Calculations on a Si atom (in SiH2; bonded to 2 H, and to 2 N of the surface) of the adsorbed product of the step N-H* + N-SiH3* → (N)2SiH2* + H2 (earlier: SiH3(NiPr2) binds at N-H and loses NiPr2 as HNiPr2) on β-Si3N4(0001) with 6.0 NH2 and 6.0 NH per nm² (coverage 0.67 per nm²) with HSE06 ΔSCF on r2SCAN+rVV10 geometries (remark: not checked against measurements; the product may have lower forms) yield a Si 2p3/2 binding energy shift relative to Si bonded to 3 H and N in gas-phase SiH3(NiPr2) of -1.73 eV.
Calculations on an O atom (bonded to 1 In and 2 Ga; 2.73 Å from the defect) at an O vacancy holding one H (charge -1; as H on metal; the missing O was bonded to 1 In, 2 Ga and 1 Zn; nearest metals Zn at 1.8 Å, Ga at 2.2 Å, Ga at 2.4 Å, In at 2.5 Å and Ga at 2.9 Å) in a-InGaZnO4 with HSE06 on r2SCAN geometries (remark: such values missed their lab check; a learned potential made the glass; it may ionize in a larger cell; metals trap two of the electrons, and in HSE06 such forms are almost never as stable as charge +1; includes a lasting rearrangement of the glass) yield a ¹⁷O QCC (C_Q) of 5.35 MHz.
Calculations on aqueous Si(OSi(OH)3)2F-OSi(OH)3 (reactant state, dash marks the bond to be attacked) with ωB97M-V/SMD//B3LYP-D4 yield a Wiberg bond index of the Si–O bond to the leaving group of 0.74, an intrinsic atomic orbital (IAO) charge on the Si center of 2.04 e, a q_IAO(leaving O) of -1.02 e, an ε_HOMO of -11.605 eV and an ε_LUMO (orbital may be diffuse) of 0.393 eV.
With HSE06-D3(BJ)//r2SCAN+rVV10 with a CCSD(T) cluster correction, we obtain for the etch step (*O)3ZrF + H2O(g) → (*O)2ZrF(OH)···*OH (H2O adding across the Zr-O back bond; Zr in place of the reacting Si atom) on hydroxylated α-cristobalite SiO2(101) (4.9 OH/nm², single silanols) (cell area 1.63 nm²) (remark: not checked against measurements) an adsorption energy of the pre-reaction complex (negative if exothermic) of -1.06 eV and a reaction energy from separated reactants to product of -0.31 eV.
With DD-RSH-CAM, we obtain for As on Nb's site in B-Nb2O5 [C2/c] a minimum As–O interatomic distance in charge state +4 of 1.70 angstrom, an As off-site displacement, q = +4 of 0.37 angstrom, a minimum As–O interatomic distance in charge state +3 of 1.65 angstrom, an As off-site displacement, q = +3 of 0.84 angstrom, a minimum As–O interatomic distance in charge state +1 of 1.79 angstrom and an As off-site displacement, q = +1 of 0.29 angstrom.
With r2SCAN+rVV10, we obtain for SiH3(NSi2H6) adsorbed on a full inhibitor layer of aniline (bound by aniline → C6H6N* + ½ H2; 2.0 per nm²), less one molecule per cell, on pristine W(110) (surface cell area 1.48 nm²) a shortest Si–W distance between the molecule and the surface (Si in the molecule, W in the surface) of 2.53 angstrom, a h(Si) of the precursor above the uppermost heavy atom of the unperturbed layer of -0.3 angstrom and a net Bader charge of the adsorbed molecule of -1.61 e.
With DFT-r2SCAN, we obtain for an O vacancy with added NH near the interface of Si4O5N2 on Si(001) (depth in a-Si4O5N2 = 0.3 Å, relative to interface 1) (remark: one site in one model; one charge is only metastable; the passivant doesn't stay bonded at the defect; its rebonding leaves an atom further out short of a bond; the same calculation in HSE06 missed its lab check) an ε(0/-2) − E_VBM, Si of 2.06 eV and an ε(-1/-2) − E_VBM, Si of 0.81 eV.
With DFT-r2SCAN, we obtain for interstitial H in HfO2 [Pca21] (charge -1, C1 symmetry, atom: the defect's H, with 3 Hf and 5 O as neighbours) an Einstein frequency along the stiffest axis (all other atoms fixed) of 1583 cm^-1, a middle principal Einstein frequency of the atom with the rest of the lattice held fixed of 1316 cm^-1 and an Einstein wavenumber along the softest principal axis (all other atoms fixed) of 1076 cm^-1.
With ωB97X-D3(BJ), we obtain for the reactant adduct in the vapor-phase protolysis step SiH2Cl2 + HN(CH3)2 → SiHCl2N(CH3)2 + H2 (spin multiplicity 1) a hydrogen–hydrogen distance for the bond formed by the reaction of 2.65 angstrom and a bond order (Mayer) of the H-H bond created by the reaction of 0.00.
Calculations on SiF3CH3 adsorbed on Ni/Si-terminated NiSi(111) with r2SCAN+rVV10//rev-vdW-DF2 (remark: the same calculation in rev-vdW-DF2 missed its lab check on binding energies) yield an adsorption Gibbs free energy ΔG_ads(T, p) at T = 200 °C and p = 10 Pa, harmonic approximation of 0.78 eV, an adsorption Gibbs free energy ΔG_ads(T, p) at T = 300 °C and p = 10 Pa, harmonic approximation of 1.00 eV and an adsorption Gibbs free energy ΔG_ads(T, p) at T = 400 °C and p = 10 Pa, harmonic approximation of 1.21 eV.
Calculations on the reaction Ir(EtCp)(chd)* → Ir(EtCp)* + chd* on Ir(111) precovered with 1.2 (EtCp) per nm² (1.61 nm² cell, chd: 1,3-cyclohexadiene) with optB88-vdW//rev-vdW-DF2 (remark: the same calculation in rev-vdW-DF2 missed its lab check on clean surfaces' barriers) yield a forward activation barrier from the adsorbed reactant of 2.60 eV and a TS energy vs. gas-phase reactant of 1.40 eV.
With transition-state theory with Eckart tunneling on CCSD(T)//ωB97X-D3(BJ), we obtain for the gas-phase protolysis SiH2Cl2 + HN(CH3)2 → SiH2ClN(CH3)2 + HCl (remark: the same calculation in ωB97M-V missed its lab check on rates) a log₁₀[k_∞(100 °C)/(cm³ molec⁻¹ s⁻¹)] of -15.5, a log₁₀[k_∞(200 °C)/(cm³ molec⁻¹ s⁻¹)] of -15.3, a log₁₀[k_∞(300 °C)/(cm³ molec⁻¹ s⁻¹)] of -15.1 and a log₁₀[k_∞(400 °C)/(cm³ molec⁻¹ s⁻¹)] of -15.0.
With LAK, we obtain for Al on Hf's site in a stack of orthorhombic Hf0.5Zr0.5O2 between TiN(111) electrodes with 5.6 more O per nm² (3.1 Å from the electrode's outer plane at interface 1, in the orthorhombic Hf0.5Zr0.5O2, at a site bonded to 7 O, 6.3×10¹³ per cm²) (remark: one site in one model; the oxide holds a little charge at the Fermi level; only its sign was checked against measurements) a ΔΦ_e, positive for increasing effective work function of 0.14 eV.
Calculations on tetragonal (P42/nmc) Hf0.5Zr0.5O2 with Ce on 6.25% of the cation sites (clamped to the polar phase's (111) plane at +3% biaxial strain, in its own lowest orientation, one quasi-random Hf15Zr15Ce2O64 cell) with DFT (LDA) (remark: the same calculation in r2SCAN+rVV10 missed its lab check; the tetragonal cell is distorted, and is tetragonal only on average) yield a relative energy with respect to the ferroelectric Pca2_1 film of -7.6 meV per formula unit.
With PBE0-D3(BJ)/SMD//B3LYP-D4, we obtain for the aqueous cleavage of the Sn-O bond of Sn(OH)3-OSn(OH)3 (a cluster model of SnO2) by water (4 further explicit waters, in pure water, hydrolysis) (remark: this method missed its lab check; includes the metal's uptake of water; the metal may hold too few waters; forms with a further bridge, which can be much lower, were left out) a Gibbs energy change ΔG for forming the prereaction complex from the separated reactants at 25 °C of -61.0 kJ mol⁻¹, a free energy change from the separate reactants to the Sn-O bond-breaking transition state at 25 °C of -22.0 kJ mol⁻¹ and a free energy of the product complex with respect to the isolated reactants at 25 °C of -42.9 kJ mol⁻¹.
With ωB97X-D3(BJ), we obtain for gaseous GeMe2(OMe)⁺ (singlet, cation of: methoxodimethylgermanium) a distance between the central Ge atom and a coordinating C atom of 1.908 angstrom, a R_Ge–O of 1.705 angstrom, a C–Ge–C angle of 130 deg, a smallest C–Ge–O valence angle of 112 deg and a widest C–Ge–O angle of 118 deg.
With ωB97M-V/SMD//B3LYP-D4, we obtain for the aqueous cleavage of the Si-O bond of Si(CH2Cl)(OH)2-OSiH3 (a cluster model of a low-k film or a silane's monolayer) by HF with H3O⁺ (3 additional explicit water molecules, 1 M preassociated etchant, associative pathway) (remark: this method missed its lab check; in ωB97M-V/SMD it lies below a neighboring minimum, so is no barrier from that side) a Gibbs free energy of the second transition state (H transfer) relative to the separated reactants at 25 °C of 41.3 kJ mol⁻¹.
With rev-vdW-DF2, we obtain for CH3C(CH)(O)O adsorbed on Ru(10-11) a nearest-neighbour C_ads–Ru_surf distance of 2.08 angstrom, a nearest-neighbour O_ads–Ru_surf distance of 2.08 angstrom, a C–H bond distance in the adsorbate of 1.10 angstrom, a r_max(C–C), adsorbate-internal bonds of 1.54 angstrom and a C–O bond distance in the adsorbate of 1.44 angstrom.
Calculations on MoO2F2* dissociation to MoO2F* + F* at the (321) surface of molybdenum with rev-vdW-DF2 (remark: it probably has a faster way to split) yield a molybdenum-fluorine distance in the activated complex (bond being broken) of 2.37 angstrom, a transition-state imaginary-mode wavenumber with immobile slab atoms, sign dropped of 106 cm^-1, a net charge on the adsorbate at the saddle point (Bader partitioning) of -2.01 e and a zero-point energy correction to the forward activation energy of -0.01 eV.
Calculations on tetragonal Hf0.5Zr0.5O2 (P42/nmc) whose O sites are 1.56% vacant, uncompensated (epitaxial constraint: polar phase (111), biaxial strain -2%, orientation of lowest energy for this phase, 1 SQS, Hf16Zr16O63) with r2SCAN+rVV10 (remark: the tetragonal cell is distorted, and is tetragonal only on average) yield an average volume per cation of 34.08 Å3 and a σ_in-plane, mean (+ tensile, − compressive) of 1.7 GPa.
With r2SCAN+rVV10//rev-vdW-DF2, we obtain for the reaction Pt(MeCp)(CH3)3* → Pt(MeCp)(CH3)2* + CH3* on Si-terminated PtSi(011) (axes b < a < c) (remark: the same calculation in rev-vdW-DF2 missed its lab check) a forward activation barrier from the adsorbed reactant of 0.65 eV and a TS energy vs. gas-phase reactant of -0.61 eV.
Calculations on the gas-phase reaction Si(CH3)3(OCH3) + Si(OH)2(OSiH3)2 → Si(CH3)3(OSi(OH)(OSiH3)2) + CH3OH (second reactant: a molecular model of a geminal silanol; surface modeled: silica) with ωB97M-V//ωB97X-D3(BJ) yield an Eckart tunneling correction factor for the highest transition state at 100 °C of 1, an Eckart tunneling correction factor for the highest transition state at 200 °C of 1, an Eckart tunneling correction factor for the highest transition state at 300 °C of 1 and an Eckart tunneling correction factor for the highest transition state at 400 °C of 1.
With HSE06//r2SCAN+rVV10, we obtain for the removal of one surface atom as SiF(g) on 4H-SiC(0001), with one H on each top Si atom, after replacing 12.2 H per nm² by F (0.98 nm² supercell) (remark: not checked against measurements; a rebuilt layer, which a real surface needn't reach; an upper bound; on the hexagonally stacked one of this polytype's two terraces) a ΔE_rem (minimum over sites found, any ligands supplied by the surface) of 9.46 eV.
Calculations on an O atom (bonded to 1 In and 2 Ga; 3.48 Å from the defect) at an O vacancy (charge 0; the missing O was bonded to 1 In and 2 Ga; nearest metals Ga at 1.6 Å, In at 2.2 Å, Ga at 3.1 Å, Ga at 3.7 Å and In at 3.8 Å) in amorphous oxide of In and Ga in the atomic ratio 1:1 with LAK on r2SCAN geometries (remark: such values missed their lab check; a learned potential made the glass; the sign means little, as η is near 1) yield a ¹⁷O QCC (C_Q) of -3.16 MHz.
Calculations on the band of the O-H stretch of OH bonded to Hf and Si (one mode per cell) at the reacting site after the step O-H* + HfCl4 → O-HfCl3* + HCl on 2×1-reconstructed (100) face of silicon with each row consisting of identically oriented OH–Si–Si–H dimers (1.2 nm² surface cell) with rev-vdW-DF2 (remark: the product may have lower forms) yield an average interatomic distance in the bonds that stretch of 0.980 angstrom.
With binary-encounter-Bethe (BEB) theory on Hartree-Fock orbitals with an ωB97M-V threshold, we obtain for gaseous AlH2(NH3) (name: amminedihydridoaluminium) (remark: not checked against measurements) a 8 eV total electron ionisation (EI) cross-section of 0.694 Å², a 10 eV total electron ionisation (EI) cross-section of 1.36 Å², a 12 eV total electron ionisation (EI) cross-section of 2.12 Å², a 15 eV total electron ionisation (EI) cross-section of 3.36 Å², a 20 eV total electron ionisation (EI) cross-section of 4.96 Å² and a 30 eV total electron ionisation (EI) cross-section of 6.93 Å².
With DFT-r2SCAN, we obtain for F interstitial in amorphous Ga2O3 (site where it relaxes to a fluoride ion in the -1 charge state, d(F–Ga) = 2.03, 2.06, 2.29 Å, E_F = E_C, μ_F = ½E(F2)) (remark: a learned potential made the glass; not checked against measurements; one site in one model) a formation energy in charge state -1 of -3.77 eV.
With ωB97X-D3(BJ), we obtain for gaseous AlMe(O2CH) (name: (formato)(methyl)aluminium) a distance between the central Al atom and a coordinating C atom of 1.960 angstrom, a distance between the central Al atom and a coordinating O atom of 1.951 angstrom, a θ_C-Al-O of 110 deg and an O–Al–O angle of 68 deg.
With ωB97X-D3(BJ), we obtain for gaseous GaMeI2 (name: diiodo(methyl)gallium) a Hirshfeld atomic charge of Ga of 0.40 e, a q_Hirshfeld(CH₃) of -0.10 e and a q_Hirshfeld per I atom of -0.15 e.
With DD-r2SCAN, we obtain for F_O in rutile SnO2 (lowest-energy configuration for each charge state) (remark: not checked against measurements) a lowest diagonal component of the elastic dipole tensor in its principal axes, for charge state +1 and a Fermi level at the valence band edge (positive if it swells the crystal) of -5.2 eV, an intermediate principal double-force moment of the defect (elastic dipole, positive = expansive), charge +1, Fermi level at the top of the valence band of 2.4 eV and a most positive principal value of the elastic dipole tensor for charge state +1, Fermi level pinned at the VBM (positive for an expansive defect) of 6.2 eV.
With r2SCAN with semicore states, we obtain for an O atom (bonded to 1 Ga and 3 Zn at 1.86 to 2.14 Å) in amorphous Ga-Zn oxide (Ga:Zn = 1:5) (defect-free, quenched sample 2) (remark: such values missed their lab check; a learned potential made the glass; the sign means little, as η is near 1) a ¹⁷O QCC (C_Q) of 2.95 MHz.
Calculations on silicon at a coherent Σ3 (111)[1-10] twin boundary in face-centered cubic copper (number of solute atoms per unit GB area = 1.51 nm⁻²) with DFT-r2SCAN (remark: this method missed its lab check; the solute's site lies off the boundary plane) yield a min. E_seg, E(most stable segregation site) − E(most stable site in bulk Cu) of -0.02 eV.